First-principles data

We ran HSE06 on r2SCAN geometries on an O atom (bonded to 3 In and 1 Zn at 1.98 to 2.26 Å) in a-InGaZnO (In:Ga:Zn = 2:2:1) (defect-free, quenched sample 2) (remark: such values missed their lab check; a learned potential made the glass) and found that its nuclear quadrupole coupling constant C_Q of ¹⁷O is 3.04 MHz.

When the gas-phase dissociative ionization e⁻ + Ru(CO)3(PH3) → Ru(CO)2(PH3)⁺ + CO + 2 e⁻ is calculated with PBE0-D3(BJ)//ωB97X-D3(BJ) (remark: not checked against measurements), the thermochemical threshold at 0 K is 8.70 eV.

When the gas-phase reaction IrCp(vtms)(CO) → IrCp(CO) + SiMe3(vinyl) (vtms: vinyltrimethylsilane) is calculated with PBE0-D3(BJ) (remark: not checked against measurements; a ground state's spin is unsure), the BDE_298 is 262.2 kJ mol⁻¹ and the ΔS_rxn at 298 K and 1 bar is 216 J/(mol K).

When the reaction [C5H7O2]* + Hf(NMe2)4 → NMe2* + [C5H7O2]Hf(NMe2)3* (Hf(NMe2)4 = tetrakis(dimethylamido)hafnium) at a full inhibitor layer of acetylacetone (enol) (bound by Hacac + OH* → C5H7O2* + H2O; 2.8 per nm²) on Cu2O(100) with 5.6 bridging OH/nm² (model of native copper oxide) (1.43 nm² cell, gas at 10 Pa) is calculated with transition-state theory on HSE06-D3(BJ)//r2SCAN+rVV10 (remark: not checked against measurements; from a constrained structure, not a true saddle; with estimated vibrations), the Arrhenius activation energy referenced to the adsorbed state at 250 °C is 2.25 eV, the log10 of the surface reaction rate constant relative to the adsorbed state, k in s⁻¹, T = 250 °C is -11.7 and the log10 of the forward turnover frequency in s⁻¹ at 250 °C, neglecting the reverse reaction is -21.6.